First-principles data

O in place of one Si atom 5.4 Å below the Si-terminated C49-TiSi2(021) surface (axes a < c < b) was studied in BEEF-vdW on rescaled rev-vdW-DF2 geometries (remark: the same calculation in rev-vdW-DF2 missed its lab check on pure metals; the real surface would probably be partly covered by its own adatoms), where its substitution energy (O taken from gaseous H2O minus H2, Si returned to solid Si) equals 1.72 eV.

one substitutional arsenic atom on the molybdenum sublattice 2.4 Å below the hexagonal MoSi2(10-11) surface terminated by silicon was studied in BEEF-vdW on rescaled rev-vdW-DF2 geometries (remark: the same calculation in rev-vdW-DF2 missed its lab check on pure metals; metastable, as a structure with a displaced host atom lies over 1 eV lower), where its substitution energy (As taken from gaseous AsH3 minus 3/2 H2, Mo returned to solid Mo) equals 3.36 eV and its segregation energy (from the like site 4.6 Å deep, negative if this site is favored) equals -0.84 eV.

Within r2SCAN+rVV10 on rescaled rev-vdW-DF2 geometries, a single arsenic atom substituted into the rhodium lattice 1.8 Å beneath the (100) face (remark: the same calculation in rev-vdW-DF2 missed its lab check on pure metals) is found to have a substitution energy (As taken from gaseous AsH3 minus 3/2 H2, Rh returned to solid Rh) of -0.86 eV and a segregation energy (from the like site 3.7 Å deep, negative if this site is favored) of -0.17 eV.

Within RPBE on rescaled rev-vdW-DF2 geometries, Ir in place of one Ni atom 1.7 Å below the Ni/Si-terminated NiSi(111) surface (axes b < a < c) (remark: the same calculation in rev-vdW-DF2 missed its lab check on pure metals) is found to have a substitution energy (Ir taken from solid Ir, Ni returned to ferromagnetic solid Ni) of -0.50 eV and a segregation energy (from the like site 4.0 Å deep, negative if this site is favored) of -0.10 eV.

Al in place of one Ir atom in the top plane of the Ir(100) surface was studied in r2SCAN+rVV10 on rescaled rev-vdW-DF2 geometries (remark: the same calculation in rev-vdW-DF2 missed its lab check on pure metals; the real surface reconstructs, unlike this one), where its substitution energy (Al taken from solid Al, Ir returned to solid Ir) equals -1.86 eV and its segregation energy (from the like site 3.8 Å deep, negative if this site is favored) equals -0.43 eV.

Hf in place of one Si atom in the top plane of the Si-terminated NbSi2(10-12) surface was studied in r2SCAN+rVV10 on rescaled rev-vdW-DF2 geometries (remark: the same calculation in rev-vdW-DF2 missed its lab check on pure metals), where its substitution energy (Hf taken from solid Hf, Si returned to solid Si) equals 1.32 eV and its segregation energy (from the like site 4.1 Å deep, negative if this site is favored) equals -0.17 eV.

Ti in place of one Mo atom in the top plane of the Mo(110) surface was studied in rev-vdW-DF2 (remark: this method missed its lab check on pure metals), where its substitution energy (Ti taken from solid Ti, Mo returned to solid Mo) equals -1.01 eV and its segregation energy (from the like site 4.4 Å deep, negative if this site is favored) equals -0.09 eV.

Within rev-vdW-DF2, Cl in place of one Ru atom 2.1 Å below the Ru(0001) surface (remark: this method missed its lab check on pure metals) is found to have a substitution energy (Cl taken from gaseous HCl minus ½ H2, Ru returned to solid Ru) of 4.28 eV and a segregation energy (from the like site 4.2 Å deep, negative if this site is favored) of 0.02 eV.

Within rev-vdW-DF2, Ta in place of one Cu atom 2.1 Å below the Cu(111) surface (remark: this method missed its lab check on pure metals) is found to have a substitution energy (Ta taken from solid Ta, Cu returned to solid Cu) of 1.24 eV and a segregation energy (from the like site 4.1 Å deep, negative if this site is favored) of 0.04 eV.

Within rev-vdW-DF2, substitutional B on one Al site 4.0 Å below the Al-terminated Al3Ti(110) surface (remark: this method missed its lab check on pure metals) is found to have a substitution energy (B taken from gaseous BH3 minus 3/2 H2, Al returned to solid Al) of 0.34 eV.

the Al3Ta(110) slab with one In atom substituted at the Ta site 1.3 Å below its Al-terminated surface (In relaxes off the site) was studied in r2SCAN+rVV10 on rescaled rev-vdW-DF2 geometries (remark: the same calculation in rev-vdW-DF2 missed its lab check on pure metals), where its substitution energy (In taken from gaseous InH3 minus 3/2 H2, Ta returned to solid Ta) equals -0.33 eV and its segregation energy (from the like site 4.0 Å deep, negative if this site is favored) equals -1.15 eV.